DFT results

| Compound | Symmetry | Case | Functional | Result |
|---|---|---|---|---|
| Ca3Pd15Sb2 | P4/mmm | - | DFT (r2SCAN) | calculated electronic band gap 0.0 eV |
| Heusler Rh2CuSn | Fm-3m | - | DFT-PBE | net spin moment 0.0 μB/atom |
| CsCl-type TlBr | Pm-3m | (111) surface | r2SCAN+rVV10 | ionisation potential from a semi-local functional 5.64 eV; electron affinity χ from a semilocal functional 3.47 eV |
| Li3BaInO4 | P4_2/m | - | DFT (r2SCAN) | formation energy from the elements -2.1 eV per atom |